Simulation summary

| compound | space group | case | theory | remark | result |
|---|---|---|---|---|---|
| VClF₂ | No. 12 | temperature: 300 | HSE06+D3 | without scattering by spins | lattice thermal conductivity in its best direction at 300 K by the Boltzmann equation in HSE06 14.79 W/(m K); mean lattice thermal conductivity with one isotope of each element at 300 K by the Boltzmann equation in HSE06 9.42 W/(m K); lattice thermal conductivity along a at 300 K by the Boltzmann equation in HSE06 1.33 W/(m K); lattice thermal conductivity along b at 300 K by the Boltzmann equation in HSE06 12.08 W/(m K); lattice thermal conductivity along c at 300 K by the Boltzmann equation in HSE06 14.79 W/(m K) |
| Cs2BiSb | P212121 | temperature: 300 | HSE06 | - | lattice thermal conductivity in its best direction at 300 K by the Boltzmann equation in HSE06 0.32 W/(m K); mean lattice thermal conductivity with one isotope of each element at 300 K by the Boltzmann equation in HSE06 0.23 W/(m K); share of the heat-carrying phonons' scattering that is by four-phonon collisions at 300 K by the Boltzmann equation in HSE06 15.9 %; free path beyond which half of the heat is carried at 300 K by the Boltzmann equation in HSE06 7.6 nm; lattice thermal conductivity along a at 300 K by the Boltzmann equation in HSE06 0.18 W/(m K); lattice thermal conductivity along b at 300 K by the Boltzmann equation in HSE06 0.32 W/(m K) |